Computed values

Q: What does r2SCAN ΔSCF give for a complex of N replacing O and N replacing O in rhombohedral LAO (charge 0, atom: N with 1 N at 1.67 Å, 2 Al at 1.89 to 2.10 Å and 4 La at 2.50 to 2.99 Å, part of the defect) (remark: such values missed their lab check)?
A: The core-level N 1s binding-energy shift (relative to N on O's site at charge -1) is 2.22 eV, the initial-state part of the N 1s shift (relative to N on O's site at charge -1) is 2.22 eV and the final-state (screening) part of the N 1s shift (relative to N on O's site at charge -1) is 0.00 eV.

Q: What does ωB97M-V/C-PCM//B3LYP-D4 give for the attack of aqueous F⁻, accompanied by NH₄⁺, on SiO₂ (modeled by the Si(OSiH₃)(OH)₂-OH cluster) with rupture of the Si–O bond (3 additional explicit water molecules, 1 M preassociated etchant, associative pathway) (remark: this method missed its lab check; the change with temperature is unreliable)?
A: The log10 of the Eyring rate per bond in s⁻¹ (80 °C, 1 mol/L of preassociated etchant) is 3.9.